{"formula": "CdCu2SiO4", "sg": "I-4, #82", "xc": "DFT-HSE06", "remark": "or more", "least vertical distance from the electrons' band to the next, near its edge, in HSE06 [eV]": 3}
{"formula": "cubic SnBaO3", "sg": "Pm-3m, #221", "xc": "DFT-HSE06", "remark": "or more", "least vertical distance from the electrons' band to the next, near its edge, in HSE06 [eV]": 3}
{"formula": "InBiO4", "sg": "Cmmm, #65", "xc": "DFT-HSE06", "remark": "or more", "least vertical distance from the electrons' band to the next, near its edge, in HSE06 [eV]": 3, "least vertical distance from the electrons' band to the next, near its edge, in HSE06, up to 5 eV [eV]": 5.00}
{"formula": "beta-SrCN2", "sg": "R-3m, #166", "xc": "DFT-HSE06", "remark": "or more", "least vertical distance from the electrons' band to the next, near its edge, in HSE06 [eV]": 3}
{"formula": "CdSr3O4", "sg": "Pm-3m, #221", "xc": "DFT-HSE06", "remark": "or more", "least vertical distance from the electrons' band to the next, near its edge, in HSE06 [eV]": 3}